{"formula": "NaSrP", "sg": "P-62m", "xc": "DFT-PBEsol", "volume [Å³ per atom]": 24.7}
{"formula": "trigonal Hg2SSe", "sg": "P3m1", "xc": "DFT (LDA)", "shear modulus (Hill average) [GPa]": 14.92, "Young's modulus (Hill average) [GPa]": 41.41, "elastic constant C11 [GPa]": 82.24, "elastic constant C12 [GPa]": 54.20, "elastic constant C13 [GPa]": 45.97, "elastic constant C33 [GPa]": 95.83}
{"formula": "Nb2CSn MAX phase", "xc": "DFT-PBEsol", "resistivity at 300 K [μΩ cm]": 14.8, "expt.": "resistivity 57.7 μΩ cm (211 MAX phase, 300 K)"}
{"formula": "TiRhAl2", "sg": "P4/mmm", "xc": "PW91", "density of states within about 0.2 eV of the Fermi level [states/eV per atom]": 0.755, "mean Fermi velocity [10⁵ m/s]": 3.627}